DFT results

At the r²SCAN+rVV10 shifted to the HSE06 gap level, K3Pr2PmSe6 in No. 12 shows a refractive index at 589 nm (perpendicular to the ab plane) of 2.33, a refractive index at 589 nm (along b) of 2.52 and a refractive index at 589 nm (along a) of 2.52.